a 5-layer stack of MoS2 in AbA BcB AbA BcB CaC stacking, sites lettered from the bottom, anions in capitals
functional: r2SCAN+rVV10
remark: not checked against measurements
per-interface interlayer cohesive energy: 22.13 meV Å⁻²

antiparallel bilayer of WSi2N4 on MoSi2N4 sliding from AbBcBbA BaAcAaB to AbBcBbA CbBaBbC stacking, sites lettered from the bottom, anions in capitals, strained to a common lattice
functional: rev-vdW-DF2
remark: not checked against measurements; sensitive to the choice of valence shells
interlayer binding energy (in AbBcBbA BaAcAaB stacking): 25.64 meV/Å²
sliding barrier (out of AbBcBbA BaAcAaB stacking): 39.12 meV per unit cell
sliding barrier per area (out of AbBcBbA BaAcAaB stacking): 5.348 meV/Å²
sliding barrier (out of AbBcBbA CbBaBbC stacking): 0.55 meV per unit cell
peak interlayer shear stress (out of AbBcBbA BaAcAaB stacking): 1104 MPa

ZrSe2 monolayer supported on a polar α-In2Se3-like Ga2Se3 monolayer, 1×1 on 1×1 cells, the polar layer strained to fit, the polar layer's dipole towards ZrSe2, which lies on its fourfold side
functional: rev-vdW-DF2
remark: not checked against measurements; rough, as the gap is nearly or fully closed
interlayer E_bind: 19.17 meV Å⁻²
interlayer spacing d (between the facing atomic planes): 3.040 Å

monolayer H-MoTe2 on a polar monolayer of CuInP2S6, √3×√3 on 1×1 cells, rotated by 30°, the polar layer strained to fit, the polar layer's dipole away from H-MoTe2, which lies on its side without the Cu
functional: r2SCAN+rVV10
remark: not checked against measurements
interlayer E_bind: 18.08 meV Å⁻²
interlayer spacing d (between the facing atomic planes): 3.400 Å
electrostatic potential offset of the upper vacuum from the lower vacuum: -0.468 V
electron transfer from the polar layer to H-MoTe2: -0.82 ×10¹² cm⁻²

PtS2 monolayer on a polar CuInP2S6 monolayer, √3×√3 on 1×1 cells, rotated by 30°, the polar layer strained to fit, the polar layer's dipole away from PtS2, which lies on its side without the Cu
functional: optB86b-vdW
remark: not checked against measurements
interlayer E_bind: 21.08 meV Å⁻²
interlayer spacing d (between the facing atomic planes): 2.980 Å
electrostatic potential offset of the upper vacuum from the lower vacuum: -0.619 V

R-stacked bilayer WS2 sliding from the AbA BcB to the AbA CaC configuration, at -4% biaxial strain, sites lettered from the bottom, anions in capitals
functional: optB86b-vdW
remark: not checked against measurements; sensitive to the choice of valence shells
interlayer E_bind: 25.60 meV Å⁻²
barrier to relative in-plane translation of the layers: 12.20 meV per unit cell
interlayer sliding barrier per unit area: 1.523 meV Å⁻²
maximum interfacial shear stress between the sliding layers: 438 MPa

nanosheet of InSe with 3 quadruple layers arranged as AbbA BccB CaaC, sites lettered from the bottom, anions in capitals
functional: r2SCAN+rVV10
remark: not checked against measurements
per-interface interlayer cohesive energy: 14.85 meV Å⁻²
change in electrostatic potential from the bottom vacuum to the top vacuum: -1.3 mV
out-of-plane 2D polarization (positive upward): -0.012 pC/m

bilayer of H-WSTe (S-W-Te from the bottom) on MoSe2 sliding from AbA BaB to AbA CbC stacking, sites lettered from the bottom, anions in capitals, strained to a common lattice
functional: optB86b-vdW
remark: not checked against measurements; sensitive to the choice of valence shells
AbA BaB interlayer binding energy: 24.85 meV Å⁻²
interlayer sliding barrier starting from the AbA BaB configuration: 19.58 meV per unit cell
energy barrier per unit area for sliding out of AbA BaB stacking: 2.054 meV Å⁻²
energy barrier to leaving the AbA CbC stacking order by sliding: 9.36 meV per unit cell
ideal interlayer shear strength for sliding from AbA BaB stacking: 470 MPa

bilayer of WSSe (S-W-Se from the bottom) on MoSe2 sliding from AbA BaB to AbA CbC stacking, sites lettered from the bottom, anions in capitals, strained to a common lattice
functional: r2SCAN+rVV10
remark: not checked against measurements
AbA BaB interlayer binding energy: 21.68 meV Å⁻²
interlayer sliding barrier starting from the AbA BaB configuration: 22.04 meV per unit cell
energy barrier per unit area for sliding out of AbA BaB stacking: 2.384 meV Å⁻²
energy barrier to leaving the AbA CbC stacking order by sliding: 5.68 meV per unit cell
ideal interlayer shear strength for sliding from AbA BaB stacking: 527 MPa

5-layer stack of WSe2 in AbA CaC AbA CaC AcA stacking, sites lettered from the bottom, anions in capitals
functional: r2SCAN+rVV10
remark: not checked against measurements
per-interface interlayer cohesive energy: 22.04 meV Å⁻²
change in electrostatic potential from the bottom vacuum to the top vacuum: 48.0 mV
out-of-plane 2D polarization (positive upward): 0.425 pC/m

stack of MoS2, WS2 and WS2 (bottom to top) in AbA BcB CbC stacking, sites lettered from the bottom, anions in capitals, strained to a common lattice
functional: LDA
remark: not checked against measurements; the LDA lacks long-range dispersion
per-interface interlayer cohesive energy: 12.49 meV Å⁻²

bilayer of PtSSe (S-Pt-Se from the bottom) on H-MoTe2 sliding from AbA BaC to AbA CbA stacking, sites lettered from the bottom, anions in capitals, strained to a common lattice
functional: r2SCAN+rVV10
remark: not checked against measurements
AbA BaC interlayer binding energy: 20.88 meV Å⁻²
interlayer sliding barrier starting from the AbA BaC configuration: 23.97 meV per unit cell
energy barrier per unit area for sliding out of AbA BaC stacking: 2.171 meV Å⁻²
sliding barrier (out of AbA CbA stacking): 16.11 meV per unit cell
ideal interlayer shear strength for sliding from AbA BaC stacking: 470 MPa

parallel bilayer of GaSe-type AlS on H-MoTe2 sliding from AbA BccB to AbA CaaC stacking, sites lettered from the bottom, anions in capitals, strained to a common lattice
functional: LDA
remark: not checked against measurements; the LDA lacks long-range dispersion
interlayer binding energy (in AbA BccB stacking): 10.33 meV/Å²

stack of α-In2Se3-type In2S3 (fourfold side down), α-In2Se3-type In2S3 (fourfold side up) and α-In2Se3-type In2S3 (fourfold side down) (bottom to top) in AbBcA BcAaB AbBcA stacking, sites lettered from the bottom, anions in capitals
functional: LDA
remark: not checked against measurements; the LDA lacks long-range dispersion
per-interface interlayer cohesive energy: 9.79 meV Å⁻²

bilayer of WSSe (Se-W-S from the bottom) on MoSSe (S-Mo-Se from the bottom) sliding from AbA BcB to AbA CaC stacking, sites lettered from the bottom, anions in capitals, strained to a common lattice
functional: LDA
remark: not checked against measurements; the LDA lacks long-range dispersion
AbA CaC interlayer binding energy: 12.22 meV Å⁻²

α-In2Se3 bilayer with outward-facing fourfold-coordinated sides along the AbBcA BaCcB → AbBcA CbAaC sliding path, at -4% biaxial strain, sites lettered from the bottom, anions in capitals
functional: LDA
remark: not checked against measurements; a layer's own planes slip at some shifts, so it may keep its form only by symmetry; the LDA lacks long-range dispersion
interlayer E_bind: 10.85 meV Å⁻²

4-layer stack of H-MoTe2 in AbA CaC AcA CaC stacking, sites lettered from the bottom, anions in capitals
functional: LDA
remark: not checked against measurements; the LDA lacks long-range dispersion
per-interface interlayer cohesive energy: 14.90 meV Å⁻²

AbA CaC AcA-stacked WSe2/MoSe2/WSe2 heterotrilayer (bottom layer first), sites lettered from the bottom, anions in capitals, strained to a common lattice
functional: LDA
remark: not checked against measurements; the LDA lacks long-range dispersion
per-interface interlayer cohesive energy: 13.15 meV Å⁻²

parallel BN bilayer along the Ab Bc → Ab Ca sliding path, at -1% biaxial strain, sites lettered from the bottom, anions in capitals
functional: rev-vdW-DF2
remark: not checked against measurements; sensitive to the choice of valence shells
interlayer E_bind: 20.29 meV Å⁻²
barrier to relative in-plane translation of the layers: 3.99 meV per unit cell
interlayer sliding barrier per unit area: 0.748 meV Å⁻²
maximum interfacial shear stress between the sliding layers: 259 MPa

InSe monolayer supported on a polar α-In2Se3-like Ga2Te3 monolayer, 1×1 on 1×1 cells, the polar layer strained to fit, the polar layer's dipole towards InSe, which lies on its fourfold side
functional: optB86b-vdW
remark: not checked against measurements; rough, as the gap is nearly or fully closed
interlayer E_bind: 19.57 meV Å⁻²
interlayer spacing d (between the facing atomic planes): 3.180 Å
electrostatic potential offset of the upper vacuum from the lower vacuum: 0.401 V

MoS2 monolayer on a polar CuGaP2Se6 monolayer, 2×2 on 1×1 cells, the polar layer strained to fit, the polar layer's dipole away from MoS2, which lies on its side without the Cu
functional: r2SCAN+rVV10
remark: not checked against measurements
interlayer E_bind: 16.28 meV Å⁻²
interlayer spacing d (between the facing atomic planes): 3.410 Å
electrostatic potential offset of the upper vacuum from the lower vacuum: -0.427 V
number of electrons transferred per unit area from the polar layer to MoS2: 2.27 ×10¹² cm⁻²

monolayer WSe2 on a polar monolayer of α-In2Se3-type In2S3, 2×2 on √3×√3 cells, rotated by 30°, the polar layer strained to fit, the polar layer's dipole away from WSe2, which lies on its sixfold side
functional: rev-vdW-DF2
remark: not checked against measurements; rough, as the gap is nearly or fully closed
interlayer E_bind: 16.67 meV Å⁻²
interlayer spacing d (between the facing atomic planes): 3.330 Å